{"formula": "elementary step AlClF2* → AlF2* + Cl* on D0₂₃-type ZrAl3(110) with Al termination", "xc": "RPBE//rev-vdW-DF2", "barrier height from the adsorbed reactant to the transition state [eV]": 0.27, "apparent activation energy relative to the gas-phase reactant [eV]": -1.41}
{"formula": "a-In–Ga–Zn–O with cation ratio In:Ga:Zn = 2:1:2", "case": "O atom (bonded to 1 In and 2 Zn; to 1 In and 3 Zn without the defect; 1.89 Å from the defect) at an O vacancy (charge +2; the missing O was bonded to 3 In and 1 Zn; nearest metals Zn at 2.0 Å, In at 2.2 Å, In at 2.6 Å, Zn at 2.8 Å and In at 3.2 Å)", "xc": "r2SCAN meta-GGA", "remark": "not checked against measurements; a learned potential made the glass; without the cell's charged background, about 0.2 eV higher per unit of positive charge; with the core hole its sign may differ", "initial-state O 1s core-level shift (CLS) from the mean O binding energy in the defect-free film [eV]": 0.21, "initial-state O 1s core-level binding energy shift relative to the same atom in the defect-free structure [eV]": -0.28}
{"formula": "a-In–Ga–Zn–O with cation ratio In:Ga:Zn = 1:3:6", "case": "O atom (bonded to 1 Ga and 2 Zn; 3.88 Å from the defect) at interstitial H (charge -1; as H on metal; nearest metals Zn at 1.6 Å, Zn at 1.8 Å, Ga at 2.5 Å, Zn at 3.1 Å and In at 3.2 Å)", "xc": "LAK on r²SCAN geometries", "remark": "such values missed their lab check; a learned potential made the glass; usually not the lowest form at this charge", "¹⁷O NMR quadrupolar coupling parameter C_Q [MHz]": -4.23}
{"formula": "(001)-oriented anatase-phase TiO2 with HCl adsorbed on its previously bare surface at an areal density of 3.1 nm⁻²", "case": "1.28 nm² cell", "xc": "r²SCAN+rVV10", "remark": "a rebuilt layer, which a real surface needn't reach; from a provisional projection; the starting surface has a lower form", "mean ICOHP of the intact Ti–O back bonds before modification, for surface Ti bonded to 1 Cl of the added atoms [eV]": -4.42, "final-state average ICOHP of the unbroken back bonds to O of surface Ti atoms having 1 added Cl neighbors [eV]": -4.69}